Simulation summary

| crystal | case | method | structural deformation energy of the sheet [eV] |
|---|---|---|---|
| Ca adatom on a free-standing 1T-PtSe₂ monolayer with a nearest-neighbour Se divacancy across the layer, one vacancy in the top and one in the bottom face | at the first-order saddle point of the penetration path | r²SCAN+rVV10 | 2.51 |
| one Sr atom on free-standing monolayer 1H-WS2 with a vacancy of one W and three of its S neighbours (cut from the upper face) | at the transition state for passing through | r²SCAN+rVV10 | 2.39 |
| one Re atom on a free-standing 1H-TaS₂ sheet with an O impurity on one S site of the upper surface | at the first-order saddle point of the penetration path | rev-vdW-DF2 | 5.17 |
| single Fe atom on free-standing monolayer 1H-MoSe₂ with a V_MoSe3 vacancy complex (one Mo and three neighbouring Se, cut from the upper face) | at the first-order saddle point of the penetration path | r²SCAN+rVV10 | 0.70 |